Computed values

[r²SCAN with semicore states] amorphous ternary oxide containing gallium and zinc in a mole ratio of 1 to 5, Zn atom (bonded to 4 O at 1.94 to 2.03 Å) (the higher in coupling of 2 such), undefected host, quenched structure no. 7 (remark: such values missed their lab check; a learned potential made the glass): ⁶⁷Zn NQCC (C_Q) = 23.0 MHz
[LAK on r²SCAN geometries] a-In–Ga–Zn–O with cation ratio In:Ga:Zn = 2:1:3, Zn atom (neighbours O at 1.98, 2.04, 2.05 and 2.07 Å; nearest metal Ga at 2.86 Å; 2.27 Å from the defect) at an O vacancy (charge +2; the missing O was bonded to 1 In, 1 Ga and 2 Zn; nearest metals Zn at 2.1 Å, Zn at 2.3 Å, In at 2.4 Å, Ga at 2.4 Å and Zn at 3.3 Å) (remark: such values missed their lab check; a learned potential made the glass): ⁶⁷Zn NQCC (C_Q) = 48.2 MHz, EFG asymmetry parameter η = 0.14
[DFT (r2SCAN)] amorphous ternary oxide containing gallium and zinc in a mole ratio of 1 to 2, Zn atom (with a share of the trapped electrons; neighbours O at 1.96, 2.06 and 2.15 Å; nearest metal Ga at 2.43 Å; 6.21 Å from the defect) at interstitial H (charge -1; as a hydroxyl; nearest metals Ga at 2.3 Å, Zn at 2.4 Å, Zn at 2.6 Å, Zn at 2.7 Å and Zn at 3.0 Å) (remark: such values missed their lab check; a learned potential made the glass; metals trap two of the electrons, and in HSE06 such forms are almost never as stable as charge +1; includes a lasting rearrangement of the glass): ⁶⁷Zn NQCC (C_Q) = 25.9 MHz, EFG asymmetry parameter η = 0.49
[r²SCAN with semicore states] amorphous ternary oxide containing indium and zinc in a mole ratio of 1 to 3, Zn atom (bonded to 4 O at 1.94 to 2.05 Å) (the higher in coupling of 2 such), undefected host, quenched structure no. 5 (remark: such values missed their lab check; a learned potential made the glass): ⁶⁷Zn NQCC (C_Q) = 16.1 MHz
[HSE06 on r²SCAN geometries] amorphous ternary oxide containing indium and zinc in a mole ratio of 1 to 2, Zn atom (neighbours O at 1.83, 1.92 and 1.93 Å; nearest metal Zn at 2.78 Å; 2.28 Å from the defect) at an O vacancy (charge +2; the missing O was bonded to 1 In and 3 Zn; nearest metals Zn at 2.3 Å, In at 2.4 Å, Zn at 2.8 Å, Zn at 2.9 Å and Zn at 3.0 Å) (remark: such values missed their lab check; a learned potential made the glass): ⁶⁷Zn NQCC (C_Q) = 56.1 MHz, EFG asymmetry parameter η = 0.46
[DFT (r2SCAN)] amorphous ternary oxide containing indium and zinc in a mole ratio of 1 to 5, Zn atom (neighbours O at 1.90, 1.97, 2.01 and 2.15 Å; nearest metal Zn at 2.70 Å; 2.72 Å from the defect) at an O vacancy (charge +2; the missing O was bonded to 4 Zn; nearest metals Zn at 1.7 Å, Zn at 2.4 Å, Zn at 2.7 Å, Zn at 2.9 Å and In at 3.1 Å) (remark: such values missed their lab check; a learned potential made the glass; includes a lasting rearrangement of the glass): ⁶⁷Zn NQCC (C_Q) = -25.3 MHz, EFG asymmetry parameter η = 0.70
[DFT (r2SCAN)] a-In–Ga–Zn–O with cation ratio In:Ga:Zn = 1:2:1, Zn atom (bonded to 5 O; to 4 O without the defect; 2.99 Å from the defect) at an O vacancy (charge +2; the missing O was bonded to 2 In and 1 Ga; nearest metals Ga at 2.4 Å, In at 2.4 Å, In at 2.4 Å, Zn at 3.0 Å and In at 3.6 Å) (remark: such values missed their lab check; a learned potential made the glass): ⁶⁷Zn NQCC (C_Q) = -21.9 MHz, EFG asymmetry parameter η = 0.40
[LAK on r²SCAN geometries] amorphous Ga-Zn oxide (Ga:Zn = 1:1), Zn atom (bonded to 4 O; to 5 O without the defect; 2.42 Å from the defect) at interstitial H (charge -1; as H on metal; nearest metals Zn at 1.6 Å, Zn at 2.2 Å, Zn at 2.4 Å, Zn at 2.8 Å and Ga at 2.8 Å) (remark: such values missed their lab check; a learned potential made the glass; usually not the lowest form at this charge; includes a lasting rearrangement of the glass): ⁶⁷Zn NQCC (C_Q) = 36.7 MHz
[HSE06 on r²SCAN geometries] amorphous In-Ga-Zn oxide (In:Ga:Zn = 5:1:6), Zn atom (bonded to 4 O; 3.74 Å from the defect) at interstitial H (charge -1; as H on metal; nearest metals Zn at 1.7 Å, In at 1.9 Å, Zn at 2.2 Å, Zn at 3.3 Å and In at 3.5 Å) (remark: such values missed their lab check; a learned potential made the glass; usually not the lowest form at this charge): ⁶⁷Zn NQCC (C_Q) = -24.2 MHz
[HSE06 on r²SCAN geometries] amorphous In-Ga-Zn oxide (In:Ga:Zn = 1:3:6), Zn atom (bonded to 4 O; 3.37 Å from the defect) at an O vacancy holding one H (charge +1; as H on metal; the missing O was bonded to 1 Ga and 2 Zn; nearest metals Zn at 1.8 Å, Ga at 1.8 Å, Ga at 2.8 Å, Zn at 2.9 Å and Zn at 3.4 Å) (remark: such values missed their lab check; a learned potential made the glass; the sign means little, as η is near 1): ⁶⁷Zn NQCC (C_Q) = -15.5 MHz
[r²SCAN with semicore states] amorphous ternary oxide containing indium and zinc in a mole ratio of 1 to 1, Zn atom (bonded to 4 O at 1.93 to 2.05 Å), undefected host, quenched structure no. 6 (remark: such values missed their lab check; a learned potential made the glass): ⁶⁷Zn NQCC (C_Q) = 18.4 MHz
[HSE06 on r²SCAN geometries] a-In–Ga–Zn–O with cation ratio In:Ga:Zn = 5:1:3, Zn atom (with a share of the trapped electrons; neighbours O at 1.95, 1.99 and 2.05 Å; nearest metal In at 2.54 Å; 4.71 Å from the defect) at interstitial H (charge -1; as a hydroxyl; nearest metals Zn at 2.3 Å, In at 2.6 Å, Ga at 2.8 Å, In at 2.9 Å and Zn at 3.0 Å) (remark: such values missed their lab check; a learned potential made the glass; it may ionize in a larger cell; metals trap two of the electrons, and in HSE06 such forms are almost never as stable as charge +1): ⁶⁷Zn NQCC (C_Q) = 11.2 MHz, EFG asymmetry parameter η = 0.60